Computed values

Cd4HgZnSe6 in #156, copper on the cadmium site (site 3 of 4), 1 in 16 by PBEsol (remark: doubtful: the moment doesn't fit the electron count, so bands are partly filled on this k-mesh) => M_tot per cell 0.555 μ_B, maximum spin magnetic moment on a single atom 0.130 μ_B
Y2CuS2Te2O14 in P-1, Al substituting for S, 1 in 6 by r2SCAN+rVV10 => M_tot per cell 0.000 μ_B, maximum spin magnetic moment on a single atom 0.000 μ_B
akimotoite (magnesium metasilicate) in #148, iron on the magnesium site, 1 in 8 by TASK => M_tot per cell 3.999 μ_B, maximum spin magnetic moment on a single atom 3.689 μ_B
Sr3CaFe4O12 in #38, potassium on the strontium site (site 3 of 3), 1 in 6 by HSE06 (remark: doubtful) => M_tot per cell 31 μ_B
HPbSeBr in #12, neutral hydrogen self-interstitial, 24-atom cell by r²SCAN => M_tot per cell 1 μ_B, maximum spin magnetic moment on a single atom 0.332 μ_B
K2Na3AuO4 in C2/m, Ca substituting for K, 1 in 6 by r2SCAN+D3(BJ) => M_tot per cell 1 μ_B, maximum spin magnetic moment on a single atom 0.205 μ_B
AgVF6 in #148, neutral vacancy on the vanadium sublattice, 32-atom cell by r²SCAN => M_tot per cell 1 μ_B, maximum spin magnetic moment on a single atom 0.132 μ_B
Li4OsH6 in #167, rhenium on the osmium site, 1 in 4 by r2SCAN+SOC (remark: doubtful) => M_tot per cell 0.482 μ_B, maximum spin magnetic moment on a single atom 0.420 μ_B, max. abs. orbital moment on a single atom 0.539 μ_B
SnGe6STe6 in Cm, neutral Te vacancy (site 5 of 6), 42-atom cell by LDA => M_tot per cell 0.001 μ_B, maximum spin magnetic moment on a single atom 0.000 μ_B
chalcopyrite zinc silicon phosphide in #122, tungsten on the silicon site, 1 in 8 by LAK => M_tot per cell 2 μ_B, maximum spin magnetic moment on a single atom 1.544 μ_B
NaMgIrH6 in #216, manganese on the iridium site, 1 in 4 by PBEsol => M_tot per cell 2 μ_B, maximum spin magnetic moment on a single atom 1.989 μ_B
Ag6TaNbTe8 in #115, nickel on the silver site (site 1 of 3), 1 in 12 by PBEsol (remark: doubtful) => M_tot per cell 0.238 μ_B, maximum spin magnetic moment on a single atom 0.119 μ_B
Y4CSn2 in #139, neutral vacancy on the carbon sublattice, 35-atom cell by PBEsol (remark: doubtful) => M_tot per cell 0.458 μ_B, maximum spin magnetic moment on a single atom 0.027 μ_B
HfTi2VO8 in #8, sulfur on the oxygen site (site 2 of 8), 1 in 32 by EV93 => M_tot per cell 4.002 μ_B, maximum spin magnetic moment on a single atom 0.992 μ_B
Ba2IrNiO6 in #225, cobalt on the nickel site, 1 in 4 by LDA+U (remark: doubtful: the moment doesn't fit the electron count, so bands are partly filled on this k-mesh) => M_tot per cell 19.21 μ_B, maximum spin magnetic moment on a single atom 2.785 μ_B
MnAlF5 in #63, silicon on the aluminum site, 1 in 6 by PBEsol (remark: doubtful: the moment doesn't fit the electron count, so bands are partly filled on this k-mesh) => M_tot per cell 29.11 μ_B, maximum spin magnetic moment on a single atom 4.166 μ_B
Rb2FeSe2O6 in R-3m, neutral Se vacancy, 44-atom cell by Hartree-Fock => M_tot per cell 20 μ_B, maximum spin magnetic moment on a single atom 4.654 μ_B
ilmenite-type zinc metagermanate, nickel on the zinc site, 1 in 8 by TASK => M_tot per cell 1.999 μ_B, maximum spin magnetic moment on a single atom 1.714 μ_B
ZrSe3 in P21/m, Fe substituting for Zr, 1 in 8 by r²SCAN => M_tot per cell 4 μ_B, maximum spin magnetic moment on a single atom 3.441 μ_B
YCuW2O8 in P2/c, Ni substituting for Cu, 1 in 4 by r2SCAN+rVV10 => M_tot per cell 1 μ_B, maximum spin magnetic moment on a single atom 1.276 μ_B
RbBrCl2 in R-3m, Te substituting for Br, 1 in 12 by PBEsol => M_tot per cell 1 μ_B, maximum spin magnetic moment on a single atom 0.388 μ_B
2H-silicon carbide in #186, gold on the silicon site, 6.25% Au by LDA (remark: doubtful: the moment doesn't fit the electron count, so bands are partly filled on this k-mesh) => M_tot per cell 1.281 μ_B, maximum spin magnetic moment on a single atom 0.166 μ_B
Hf2TiS5Se, Sb substituting for Hf (next to 6 S) in a sheet, 25% Sb by r²SCAN (remark: doubtful) => M_tot per cell 0.333 μ_B, maximum spin magnetic moment on a single atom 0.060 μ_B
MgPdF6 in #148, sodium on the magnesium site, 1 in 4 by BEEF-vdW => M_tot per cell 1 μ_B, maximum spin magnetic moment on a single atom 0.125 μ_B
B2 ScCo, iridium on the cobalt site, 1 in 16 by PBEsol (remark: doubtful) => M_tot per cell 0.074 μ_B
Sc2TiO5 in #36, hafnium on the scandium site (site 1 of 2), 1 in 12 by r2SCAN+rVV10 => M_tot per cell 1 μ_B, maximum spin magnetic moment on a single atom 0.477 μ_B
TaTe4 (tantalum tetratelluride) in #15, cobalt on the tantalum site, 1 in 6 by r²SCAN (remark: doubtful: the moment doesn't fit the electron count, so bands are partly filled on this k-mesh) => M_tot per cell 3.224 μ_B, maximum spin magnetic moment on a single atom 2.179 μ_B
ZrS3 (zirconium trisulfide) in #11, magnesium on the zirconium site, 1 in 8 by r2SCAN+D3(BJ)-ATM => M_tot per cell 2 μ_B, maximum spin magnetic moment on a single atom 0.282 μ_B
InAlSe3, arsenic on the selenium site (next to 3 Al) in a sheet, 4.76% As by PBEsol (remark: doubtful: the moment doesn't fit the electron count, so bands are partly filled on this k-mesh) => M_tot per cell 0.533 μ_B, maximum spin magnetic moment on a single atom 0.049 μ_B
AgNi2AsO6 in #146, zinc on the silver site, 1 in 4 by r2SCAN+rVV10 => M_tot per cell 9 μ_B, maximum spin magnetic moment on a single atom 1.595 μ_B
H2MnPCO6 in #12, nickel on the manganese site, 1 in 4 by r²SCAN => M_tot per cell 17 μ_B, maximum spin magnetic moment on a single atom 4.488 μ_B
orthorhombic perovskite cesium lead chloride, aluminum on the lead site, 25% Al by LDA (remark: doubtful) => M_tot per cell 0.251 μ_B, maximum spin magnetic moment on a single atom 0.097 μ_B